Computed values

At the r2SCAN level, hexagonal NbCo₃B₂ (P6/mmm, No. 191) shows a calculated band gap Eg of 0.00 eV. According to r2SCAN, trigonal LiCaBe₂Si₂ (P3̄m1, No. 164) has a calculated band gap Eg of 0.00 eV. At the HSE06 level, trigonal KSc(SO₄)₂ (P3̄m1, No. 164) shows a calculated band gap Eg of 6.19 eV. According to DD-RSH-CAM, monoclinic Li₃Al₂H₈(BH₄) (P2₁/c, No. 14) has a calculated band gap Eg of 7.79 eV.